## gaseous SnMe(NH2)3, name: triamido(methyl)tin
ωB97M-V//ωB97X-D3(BJ) results
remark: not checked against measurements; the ion is at best metastable
EA_ad: -0.19 eV
vertical photodetachment energy of the anion: 1.08 eV

## α-cristobalite SiO2(101) with 4.9 single silanols per nm², reaction O-W(NtBu)2(NMe2)* + H2O → O-W(NtBu)2(OH)* + HNMe2 (co-reactant's ligand exchange; following O-H* + W(NtBu)2(NMe2)2 → O-W(NtBu)2(NMe2)* + HNMe2; the grafted W is bonded to one O of the surface), 1.63 nm² cell
r2SCAN+rVV10 results
ZPE correction to the activation barrier, relative to the adsorbed state: -0.05 eV
zero-point vibrational energy (ZPVE) correction to the TS energy, relative to the separated reactants: 0.05 eV
change in zero-point energy on adsorption, before reaction: 0.10 eV
zero-point energy correction to the reaction energy from the separated reactants to the separated products: 0.09 eV

## adsorbed RhH(CO)2 on Al/Rh-terminated RhAl(110)
r2SCAN+rVV10//rev-vdW-DF2 results
remark: the same calculation in rev-vdW-DF2 missed its lab check
ΔEf [Rh(s), CH4(g), H2O(g), H2(g) reference]: 2.50 eV

## InGaZnO4 (No. 10), complex of Si on the Ga site and Al on the Ga site, Ga and Zn ordered in rows, charge +1, atom: Al with 4 O at 1.74 to 1.80 Å, part of the defect
HSE06 ΔSCF on r2SCAN geometries results
remark: such values missed their lab check, which had only other elements
Al 2p binding energy minus that of aluminum substituting for gallium in charge state 0: 0.04 eV